{"formula": "indium(III) phosphide", "sg": "#216", "case": "recoiling In atom, E_recoil = 14.3 eV, single run, T = 0 K, N = 144 atoms, CN = 4 (P), PKA direction [0.34 0.92 -1], 49° off the PKA→P bond vector, impact parameter b = 1.0 Å to In 4.0 Å ahead", "xc": "r²SCAN molecular dynamics", "number of surviving In vacancies": 1, "number of surviving P vacancies": 0.00, "residual misplaced atom count (interstitial, shifted or anti-site)": 1, "number of atoms that replaced another atom of the same element": 0.00, "distance between the initial and final positions of the primary knock-on atom (PKA) [Å]": 5.0}
{"formula": "cubic yttria", "case": "complex of Y-site Ca and Y-site Ca, charge -1, spin 1/2, on the Y site with 6 O at a mean 2.28 Å and the Y site with 6 O at a mean 2.28 Å, about C1 symmetry, nucleus: O with 4 Y at 2.25 to 2.37 Å, 2.89 Å from the atom with the most spin", "xc": "PBEsol on HSE06 geometries", "remark": "this charge is never the stable one", "a_iso(¹⁷O) [MHz]": -7.97, "axial component of the ¹⁷O hyperfine tensor, (A∥ − A_iso)/2 [MHz]": -15.0, "¹⁷O nuclear quadrupole coupling e²Qq/h [MHz]": 1.34, "site spin magnetisation (Voronoi-cell integration) [electrons]": 0.097}